Within HSE06 on r2SCAN geometries, an In atom (neighbours O at 2.12, 2.13, 2.17, 2.17, 2.19 and 2.61 Å; nearest metal Ga at 3.04 Å; 4.5 Å from the defect) at an O vacancy with one H 2.0 Å away (charge 0; as H on metal; the missing O was bonded to 1 In, 1 Ga and 1 Zn; the metals nearest to the vacant site are Ga at 1.7 Å, In at 2.3 Å, Zn at 2.6 Å, Zn at 2.9 Å and Ga at 3.4 Å) in amorphous 2:1:1 indium-gallium-zinc oxide (remark: a learned potential made the glass; this form is never the stable one in HSE06) is found to have a net s spin on the atom (in its PAW sphere) of 0.001 electrons, a net p spin on the atom (in its PAW sphere) of 0.000 electrons and a net d spin on the atom (in its PAW sphere) of 0.000 electrons. Within HSE06, a complex of Ge on the Si site and S on the O site in alpha-quartz O2Si (charge -1, spin 1/2, about C1 symmetry, nucleus: Ge with 3 O at 1.81 to 1.84 Å and 1 S at 2.39 Å, part of the defect and with the most spin) (remark: a lower, rearranged state exists; the sign means little, as η is near 1) is found to have a quadrupole coupling eQVzz/h of ⁷³Ge of 39.2 MHz and a field-gradient asymmetry η of 0.90. Within HSE06 (relaxed in HSE06), F interstitial in low-density amorphous InGaZnO4 (5.24 g/cm³) (remark: a learned potential made the glass; not checked against measurements; a lower hop is often missed; one hop doesn't show how mobile it is) is found to have a standard deviation over sites of the lowest single-hop barrier (charge -1, F moves to another place) of 0.49 eV. Within RPBE-D3(0) on r2SCAN+rVV10 geometries, single Br atom on free-standing 1H-MoS2 (monolayer), two S vacancies, one per face, at the shortest possible distance (remark: r2SCAN+rVV10 missed the one such barrier measured; bonds of the sheet break open; new bonds form within the sheet; the atom probably desorbs more easily than it passes; partly strain, at r2SCAN+rVV10's lattice constant) is found to have a barrier to pass through the sheet from where it lands of 4.04 eV. Within PBEsol on HSE06 geometries, a complex of In on the Ga site and a vacant O site in beta-Ga2O3 (C2/m) (charge +1, spin 1/2, on the Ga site with 4 O at a mean 1.84 Å and the O site with 3 Ga at a mean 1.91 Å, about Cs symmetry, nucleus: O with 3 Ga at 1.84 to 1.97 Å, 3.05 Å from the atom with the most spin, mean of 2 alike) (remark: this charge is never the stable one) is found to have an isotropic ¹⁷O hyperfine coupling a of -17.9 MHz, an axial ¹⁷O hyperfine coupling b (A∥ = a + 2b) of -3.68 MHz, a quadrupole coupling eQVzz/h of ¹⁷O of 4.02 MHz and a net spin on the atom (in its Voronoi cell) of 0.032 electrons. the surface reaction Si3H8* → SiH3SiHSiH3* + H* on NiSi (111), Ni/Si-terminated, carrying 1.9 EtCp per nm² beforehand (surface cell area 1.54 nm²) was studied in harmonic transition-state theory on r2SCAN+rVV10//rev-vdW-DF2 (remark: the same calculation in rev-vdW-DF2 missed its lab check on clean surfaces' barriers), where its log10 of the forward rate constant in s⁻¹ (200 °C) equals 12.0, its log10 of the forward rate constant in s⁻¹ (300 °C) equals 12.1, its log10 of the forward rate constant in s⁻¹ (400 °C) equals 12.1, its log10 of the backward rate constant in s⁻¹ (300 °C, per site at unit coverages) equals 0.7 and its log10 of the reaction probability per collision from the gas (300 °C, if the layer doesn't block it) equals 0.0. Within r2SCAN, Ga-site Ge in the core of the 90° Ga-core Shockley partial in AsGa (F-43m) (Burgers vector 1/6⟨112⟩, line along ⟨110⟩, glide plane (111), core structure: glide set, with the double-period reconstruction, one defect per 16.0 Å of line) (remark: this method missed its lab check in Si; includes the potential of a charged line, which depends on the cell) is found to have a binding energy to the dislocation (positive if they attract, Fermi level 0.21 eV above the valence band) of 0.83 eV and a binding energy to the dislocation (positive if they attract, Fermi level 0.82 eV above the valence band) of 0.83 eV. Within r2SCAN+rVV10//rev-vdW-DF2, CH3C(CH2)NCCH3* → CH3CNC(CH2)CH2* + H* on Co/Si-terminated CoSi2(110) (remark: the same calculation in rev-vdW-DF2 missed its lab check; the surface itself rearranges) is found to have an activation barrier from the adsorbed reactant of 0.45 eV. an O vacancy with added S near the interface of amorphous SiO2 on amorphous InGaZnO4 (0.8 Å into the amorphous InGaZnO4 from interface 1) was studied in HISS (remark: one site in one model; a lower structure may be missing; includes a wider rearrangement of the stack; not checked against measurements), where its binding energy (positive if bound) relative to a free S atom (charge +2 before and after) equals 2.01 eV. A complex of P on the N site and a N interstitial in wurtzite GaN (P63mc) (defect charge 0, Cs point symmetry) was studied in r2SCAN, where its bond length N-P (at the defect) equals 1.618 Å and its net spin moment equals 1 μB. Within r2SCAN-D4 on a saddle from the learned potential OrbMol-v2, the gas-phase oxidative addition Rh(CH2CHCH2)(CO)2 + Cl2 → Rh(CH2CHCH2)Cl2(CO)2 (remark: not checked against measurements; DFT didn't confirm this saddle) is found to have a transition-state electronic energy relative to the separated reactants (singlet path) of 34.7 kJ/mol. Within r2SCAN, a free-standing (111) slab, 5 nm thick, of Au (Fm-3m) (decomposed using atomic-sphere projections, conduction along [10-1] at 300 K, film of 21 atomic planes) is found to have a share of the ballistic conductance (layer 13 from the top) of 4.7 %, a share of the ballistic conductance (layer 14 from the top) of 4.8 %, a share of the ballistic conductance (layer 15 from the top) of 4.7 %, a share of the ballistic conductance (layer 16 from the top) of 4.7 %, a share of the ballistic conductance (layer 17 from the top) of 4.7 % and a share of the ballistic conductance (layer 18 from the top) of 4.7 %. the gas-phase formation of Re(SiH3)Cl4 and SiH3Cl from ReCl5 and Si2H6 by silylation was studied in transition-state theory with Eckart tunneling on r2SCAN-D4//ωB97X-D3(BJ) (ωB97X-V for some structures) (remark: not checked against measurements; a lower saddle may exist; part of the path wasn't followed, so the barrier may be higher; strong spin-orbit coupling is left out), where its log10 of the rate constant in cm³ molecule⁻¹ s⁻¹ (100 °C, high-pressure limit) equals -25.1, its log10 of the rate constant in cm³ molecule⁻¹ s⁻¹ (200 °C, high-pressure limit) equals -23.0, its log10 of the rate constant in cm³ molecule⁻¹ s⁻¹ (300 °C, high-pressure limit) equals -21.5 and its log10 of the rate constant in cm³ molecule⁻¹ s⁻¹ (400 °C, high-pressure limit) equals -20.5. Within HSE06, a germanium vacancy close to the interface between SiO2 and Si0.75Ge0.25(110) strained to the Si lattice constant (4.8 Å deep on the Si0.75Ge0.25 side of interface 1, site with 1 Ge and 3 Si bonds, E_F = E_VBM(Si0.75Ge0.25), μ from Ge) (remark: one site in one model; the defect moves or rebonds away from this site; its rebonding leaves an atom further out short of a bond; not converged with the cell's size; not checked against measurements) is found to have a formation energy (charge -3) of 5.61 eV and a formation energy (charge -4) of 6.79 eV. An N atom (in FN; bonded to F, and to Si and Ge of the surface) of reacted NF3 (split into FN (on Ge and Si), F (on Si) and F (on Ge)) on (2×1)-reconstructed Si0.5Ge0.5(100) with each dimer atom capped by a single Cl (θ = 0.82 nm⁻²) was studied in HSE06 ΔSCF on r2SCAN+rVV10 geometries (remark: one random arrangement of the alloy; other products may be lower; less sure, as electrons probably drifted into a level that the hole pulls down), where its core-level N 1s binding energy (from the vacuum level of the adsorbate-free surface, calibrated to one measured line) equals 405.00 eV. an isolated slab with 6 metal-atom layers built from bulk P21/c Hf0.5Zr0.5O2 in the (001) orientation (Hf and Zr in alternate planes, 2×1 cell, bare, doped with 1 Zn for Hf and 1 O vacancy per 53 Å² cell, dopants in the middle layers) was studied in PBEsol on r2SCAN+rVV10 geometries (remark: not checked against measurements), where its solution energy (taking up wurtzite ZnO and giving off monoclinic HfO2) equals 1.487 eV per Zn.